Calculated properties

Task: estimate the rev-vdW-DF2 result for a sheet of Sb6SeTe8 [C2/m] (2 layers).
Answer: conduction-band effective mass 0.09 m_0

Task: estimate the r2SCAN meta-GGA result for Ga2Te5 (digallium pentatelluride) [I4/m].
Answer: conduction-band effective mass 0.21 m_0

Task: estimate the r²SCAN+rVV10 result for Sc2Bi2Se4TeS [C2/m].
Answer: conduction-band effective mass 0.58 m_0

Q: What does DFT-LDA give for Na2TiTeO6 [R-3]?
A: The conduction-band effective mass is 0.60 m_0.

Task: estimate the HISS result for a sheet of MoSSe [R3m] (2 layers).
Answer: conduction-band effective mass 0.41 m_0

Task: estimate the r2SCAN meta-GGA result for KRb5Au2Br4 [C2/m] (remark: doubtful).
Answer: conduction-band effective mass 0.78 m_0

Task: estimate the MS1 result for Ba2Pb2Hf3ZrO12 [P-4m2].
Answer: conduction-band effective mass 0.37 m_0

Q: What does r²SCAN+rVV10 give for an ultrathin sheet of CaSn2S5 [Pmmn] (1 monolayer)?
A: The conduction-band effective mass is 0.32 m_0.

Q: What does r2SCAN meta-GGA give for Pb8Se3S3Te2 [F222] (remark: doubtful)?
A: The conduction-band effective mass is 0.17 m_0.

Q: What does DFT (PBEsol) give for SrCuO4 [P-1] (remark: doubtful: it relaxed to a cell whose proportions differ from the given one's by over 8%)?
A: The conduction-band effective mass is 1.37 m_0.

Task: estimate the GAM result for HfZr3Se8 [R-3m].
Answer: conduction-band effective mass 0.43 m_0

Q: What does vdW-DF-C09 give for SrCaSO [I41md]?
A: The conduction-band effective mass is 0.46 m_0.

Q: What does r²SCAN+D3(BJ) give for YSc4AlN6 [C2/m] (remark: doubtful)?
A: The conduction-band effective mass is 0.28 m_0.

Q: What does HSE06+D3 give for an ultrathin sheet of As2S2Se [P21/c] (1 monolayer)?
A: The conduction-band effective mass is 0.67 m_0.

Task: estimate the r2SCAN meta-GGA result for Ta2O5 (tantalum pentoxide) [C2/m] (remark: doubtful: it relaxed to a cell whose proportions differ from the given one's by over 8%).
Answer: conduction-band effective mass 0.76 m_0

Q: What does DFT (PBEsol) give for CaYAgS3 [P21/m]?
A: The conduction-band effective mass is 0.41 m_0.

Task: estimate the HSE06+D3 result for an ultrathin sheet of C3N2H4I [C2/m] (2 monolayers).
Answer: conduction-band effective mass 4.92 m_0

Task: estimate the HSE06 hybrid DFT result for Ba2PI [R-3m].
Answer: conduction-band effective mass 0.47 m_0

Task: estimate the HSE06 hybrid DFT result for gamma-magnesium orthogermanate.
Answer: conduction-band effective mass 0.34 m_0

Task: estimate the mBJ result for Sr3Ca3HfO8 [C2/m].
Answer: conduction-band effective mass 0.84 m_0

Task: estimate the HSE12 result for Ge3Sn3Si2 [Cm].
Answer: conduction-band effective mass 0.13 m_0

Task: estimate the r2SCAN meta-GGA result for Cd5Pb3Sn2Se4Te6 [C2] (remark: doubtful: the gap is so narrow that the bands may be inverted).
Answer: conduction-band effective mass 0.23 m_0

Q: What does rVV10 give for an ultrathin sheet of CdHgTe2 [P21/c] (3 monolayers)?
A: The conduction-band effective mass is 0.14 m_0.

Task: estimate the DFT (PBEsol) result for PbCd3Se2Te2 [Pmm2].
Answer: conduction-band effective mass 0.21 m_0

Q: What does DFT-LDA give for Na2ZnSnS4 [I-42m]?
A: The conduction-band effective mass is 0.23 m_0.

Q: What does DFT-LDA give for InSnI3 [C2/m]?
A: The conduction-band effective mass is 0.42 m_0.

Q: What does r2SCAN meta-GGA give for Al2Ga2N3P [Pm]?
A: The conduction-band effective mass is 0.22 m_0.

Task: estimate the HISS+SOC result for In8Ga4Sb5P7 [C2].
Answer: conduction-band effective mass 0.07 m_0

Q: What does r²SCAN+rVV10 give for Hf2Zr3S7Se3 [Cm] (remark: doubtful)?
A: The conduction-band effective mass is 0.63 m_0.

Task: estimate the DFT-LDA result for PbSn3SeS3 [Cm].
Answer: conduction-band effective mass 0.19 m_0

Task: estimate the DFT (PBEsol) result for Y3Sc2InN6 [Cmmm].
Answer: conduction-band effective mass 0.23 m_0

Q: What does HSE06+D3(BJ) give for HfZr2S2Se4 [Cm] (remark: doubtful)?
A: The conduction-band effective mass is 0.55 m_0.